Calculated properties

We ran r2SCAN on GaInSc6N8 (space group R3m) and found that its electron effective mass is 0.46 mₑ.
We ran PBEsol on Li2CsTeI (space group I4mm) and found that its electron effective mass is 0.43 mₑ.